Simulation summary

F on N's site with added H near the interface of Al2O3 on GaN(0001), 0.4 Å from the Al$_2$O$_3$/Ga-face GaN(0001) interface (interface 1), on the GaN side; r²SCAN (remark: one site in one model; includes a wider rearrangement of the stack; not checked against measurements); binding energy of H (positive for bound) referenced to the H interstitial 5.1 Å deep in GaN, E$_F$ at the conduction-band minimum of GaN: 1.47 eV
diffusion of subsurface S toward the Si/Ti-terminated TiSi(210) surface, axes b < c < a, 1.0 S atoms/nm², from its most stable site 2.15 to 4.3 Å deep to that up to 2.15 Å deep; rev-vdW-DF2 (remark: not checked against measurements; metastable, as a structure with a displaced host atom lies over 1 eV lower; the saddle leads to a state with a displaced host atom; not the effective barrier, as the route passes a lower minimum that would trap the atom); E$_{TS}$ − E$_{IS}$ without zero-point energy: 0.60 eV
reaction Si2Cl6* → 2 SiCl3* on Si-terminated CoSi2(111) precovered with 0.7 iPr-dad per nm², 1.49 nm² cell, iPr-dad: 1,4-diisopropyl-1,4-diazabutadiene; RPBE//rev-vdW-DF2 (remark: only an estimate, as no saddle converged); transition-state energy relative to the gas-phase reactant: 2.66 eV
Y,Cl-codoped polar orthorhombic ZrO$_2$ (Pca2₁) with Y on 3.12% of cation sites and Cl on 1.56% of anion sites, zero stress, single Zr$_{31}$YO$_{63}$Cl SQS, single domain, axis 1 ∥ long axis, axis 3 ∥ P (fluorite reference); r²SCAN (remark: not checked against measurements); piezoelectric modulus d$_{33}$: -2.2 pm/V; piezoelectric modulus d$_{31}$: -4.1 pm/V; piezoelectric modulus d$_{32}$: -3.1 pm/V; piezoelectric modulus d$_{15}$: -4.2 pm/V; piezoelectric modulus d$_{24}$: 8.2 pm/V; d$_{33}$,f of a substrate-clamped film along the c axis: -4.27 pm/V
bare Mo(110) surface, ordered monolayer of the sulfonic acid C6H6O3S (R-SO3H → RSO3* + ½ H2, R = phenyl), surface density 3.58 molecules per nm², 1 in each cell; optB88-vdW on rev-vdW-DF2 geometries (remark: not checked against measurements); grafting energy per molecule from the vapour onto the ungrafted surface (favourable when negative): -2.95 eV
amorphous In-Zn-O with In:Zn = 2:1, O atom (bonded to 3 In at 2.11 to 2.20 Å), pristine, quenched model 4; r²SCAN with semicore states (remark: such values missed their lab check; a learned potential made the glass); NQCC C_Q for ¹⁷O: -1.70 MHz
Co (P63/mmc), (10-11) surface, 16.9 Å slab, relaxed in the 1×1 cell, cut between atomic planes 1.56 Å apart, for the Co atom 2.12 Å below the outermost atom; PBEsol; out-of-plane displacement Δz from the bulk site (positive outward): 0.02 Å; in-plane shift Δr$_∥$ from the bulk lattice site: 0.01 Å; Bader charge: 0.02 e; closest Co–Co separation: 2.38 Å; local magnetic moment: 1.67 Bohr magnetons
amorphous 3:1:2 indium-gallium-zinc oxide, O atom (bonded to 1 In, 1 Ga and 1 Zn; to 2 In, 1 Ga and 1 Zn without the defect; 2.88 Å from the defect) at an O vacancy (charge 0; the missing O was bonded to 2 In, 1 Ga and 1 Zn; nearest metals In at 1.7 Å, Ga at 1.8 Å, In at 2.7 Å, Zn at 2.7 Å and Ga at 3.6 Å); LAK on r²SCAN geometries (remark: such values missed their lab check; a learned potential made the glass); NQCC C_Q for ¹⁷O: 2.86 MHz
ZrSi2 (Cmcm), free-standing 3.22 nm thick (010) film, 21 atomic layers, both faces Si-terminated and cut 2.14 Å above the next Zr layer; r²SCAN; Fermi-level DOS per atom: 0.309 states/(eV atom)
rutile (101) TiO$_2$/HfO$_2$ SL, 1 then 3 cation planes per repeat, zero-stress cell, Pc (No. 7), axes as in ideal rutile; r²SCAN+rVV10 (remark: not checked against measurements; undoped rutile TiO2 comes out much too soft); mean polar displacement Δ_Ti along a: 0.142 Å; average polar displacement of Ti along b: 0.000 Å; mean Ti polar displacement ⟨u$_c$⟩: 0.071 Å
the aqueous cleavage of the Ge-N bond of GeF3-NHGe(OH)3 (a cluster model of the oxidised surface of a nitride of Ge) by OH⁻, 3 further explicit waters, etchant at 1 mol/L, associative path; PBE0-D3(BJ)/SMD//B3LYP-D4 (remark: this method missed its lab check); Gibbs free energy barrier at 25 °C (largest rise from the reactants or any preceding minimum): 37.4 kJ/mol; log10 k (Eyring, per bond, k in s⁻¹, 25 °C, 1 M etchant): 6.2
hydroxylated monoclinic HfO$_2$($\bar{1}$11) with terminal and bridging OH densities of 2.3 and 2.3 nm⁻² respectively, band of the antisymmetric Ti-Cl stretch of Cl bonded to Hf and Ti (mixed with the antisymmetric Hf-O stretch of OH bonded to two Hf; one mode per cell) at the reacting site after the step O-H* + TiCl4 → O-TiCl3* + HCl, cell area 1.3 nm²; r²SCAN+rVV10 (remark: the product may have lower forms; less sure, as it couples to atoms that were held); relative weight of the specified vibration in the band: 62 %
SiO2 on Si(001) (model 3), Si dangling bond (backed by three Si, a centre of the Pb family) with added SH (charge 0; 0.3 Å into the amorphous SiO2 from the interface; nearest its centre are S at 0.8 Å, H at 1.2 Å and Si at 1.5 Å) in a stack; PBEsol on HSE06 geometries (remark: atoms' shifts narrowly missed their lab check; one small model of the interface); initial-state Si 2p core-electron binding energy shift (ΔCEBE) induced by the defect on one atom lying 4.1 Å from its centre, the lower in value of 2 classes at that radius: -0.02 eV; initial-state Si 2p core-level shift (CLS) in binding energy due to the defect for a single atom at 4.1 Å from its centre (higher in value of 2 inequivalent sites there): 0.04 eV; defect-induced initial-state O 1s core-level shift for one atom 4.1 Å from the defect center: 0.05 eV; defect-induced initial-state O 1s core-level shift for one atom 4.2 Å from the defect center: 0.03 eV; defect-induced initial-state O 1s core-level shift for one atom 4.3 Å from the defect center: 0.01 eV; defect-induced initial-state Si 2p core-level shift for one atom 4.6 Å from the defect center: 0.03 eV
corundum (Al$_2$O$_3$), C–C complex (C$_{\mathrm{O}}$–C$_{\mathrm{O}}$), spin-1/2 center with charge -1 and roughly C1 symmetry; PBEsol on HSE06 geometries; total net spin on aluminum atoms: 0.19 electrons; total net spin on carbon atoms: 0.67 electrons; total net spin on oxygen atoms: 0.15 electrons
bare siloxane-terminated α-quartz SiO$_2$(0001), reaction SiH(NMe2)3 → SiH(NMe2)2* + NMe2* (dissociative adsorption), 1.44 nm² supercell; HSE06-D3(BJ)//r²SCAN+rVV10 with a ωB97M-V cluster correction (remark: not checked against measurements); E$_{ads}$ before reaction (negative = bound): -0.60 eV
Ge-substituted AlSb (F-43m, 1.56% Ge occupancy on the Sb site, 2.7×10²⁰ cm⁻³), regular array of uncharged dopant atoms, r2SCAN+rVV10-optimized cell of the undoped host, spin-orbit effects omitted; LAK on r²SCAN geometries (remark: the same calculation in HSE06 missed its lab check); rigid-band optical mass of the undoped host at the same hole density: 0.405 m_0; ħω_p (unscreened, undoped host in the RBA, equal hole density): 0.954 eV